Computed values

[PBEsol] AlMo3W2 in Pm, #6: D_calc = 12.31 g cm⁻³, avg. NN distance r_NN = 2.683 Å, lattice constant a = 2.717 Å, b = 4.419 Å, lattice parameter c = 7.673 Å, β (conventional cell) = 90.72 degrees
[PET-OMat-S (machine-learned potential)] GeN6P2Si5 in Pm, #6: G_H = 69.66 GPa, E_VRH = 180.3 GPa, maximum zone-centre vibrational frequency of the computational cell = 930.0 cm-1, Poisson's ratio (Voigt–Reuss–Hill average) = 0.294, speed of sound (longitudinal, polycrystalline) = 8.704 km/s, polycrystalline transverse sound velocity = 4.699 km/s
[rev-vdW-DF2] HfSn2S5Se in Cm: electron effective mass m* = 0.83 m_e
[PBE] Cu2LiP2 in I4/mmm, #139, neutral phosphorus-on-lithium antisite defect, 25-atom cell: mean radial displacement of the defect's first coordination shell (positive outward) = 0.027 Å, maximum host-atom displacement Δr_max = 0.401 Å
[PBEsol] AsIn, (110) surface slab, about 9 Å thick, with N for the outermost As: ionization potential (IP) = 4.9 eV
[PBE] CdHg3S4 in P-43m (remark: doubtful): E_form = -0.3 eV per atom
[HSE06] (010) LaO6Sc2Y surface in Cm, #8, 5.2 Å film: calculated smallest direct gap = 4.014 eV
[PBEsol] Cs3BrI2 in Cmmm, (100) surface, 12.6 Å film: ionization potential (IP) = 4.8 eV
[PBEsol] Pd, neutral interstitial palladium, 27-atom cell (remark: doubtful): density of states within about 0.4 eV of the Fermi energy = 1.483 states/eV per atom
[PBEsol] Al3GaLi4O8 in C2, #5: mixing enthalpy with respect to P41212 LiAlO2 and P41212 LiGaO2 = 2.658 meV/atom
[B3LYP] wulfenite (MoO4Pb) in I41/a, #88, (001) face, 12.0 Å film: calculated band gap = 4.2 eV
[PET-OMat-S (machine-learned potential)] SnSi7 in R3, Sb substituting for Sn, 1 in 4: energy of substitution = 0.1 eV